SG4 predicts that platinum gallium silicide (PtGaSi) (F-43m) has a bulk modulus of 152 GPa.
PET-OMat-S (machine-learned potential) predicts that LaGaAl intermetallic (P6_3/mmc) has a bulk modulus of 63 GPa.
PBEsol predicts that beta-RbSiH3 has a bulk modulus of 13 GPa.
SevenNet-0 (machine-learned potential) gives hafnium tantalum nitride (Hf2Ta3N4) (P-3m1) a bulk modulus of 274 GPa.
PBEsol gives Al2B3N4As (Imm2) a bulk modulus of 225 GPa.
PET-OMAD-S+D3(BJ) (machine-learned potential) gives Ag2GaBTe4 (I-4) a bulk modulus of 61 GPa.
PBEsol predicts that indium gallium aluminum arsenide (InGaAl4As6) (P3m1) has a bulk modulus of 68 GPa.
PBEsol predicts that In4AlP2Sb3 (R3m) has a bulk modulus of 52 GPa.